DFT results

crystal  space group  system  method  mean distance to the nearest neighbour [Å]  mean distance from the Cu site to its 12 nearest neighbours [Å]
RhCuMo2  I4/mmm, #139  on the lattice of Mo2IrRh  DFT (r2SCAN)  2.742  2.744